Computed values

- LaMgAl [P63/mmc]: r2SCAN meta-GGA average volume of lanthanum atoms by Bader partitioning 26.4 Å^3, average volume of magnesium atoms by Bader partitioning 12.6 Å^3, average volume of aluminum atoms by Bader partitioning 40.0 Å^3